Computed values

At the HSE06 ΔSCF on r2SCAN geometries level, a Re dopant on a Cd site in cubic CdTe (charge +1, atom: Te with 1 Re at 2.60 Å and 3 Cd at 2.93 Å, 2.6 Å from the defect) (remark: such values missed their lab check, which had only other elements) shows a core-level Te 3d binding-energy shift (relative to the perfect crystal) of 0.59 eV.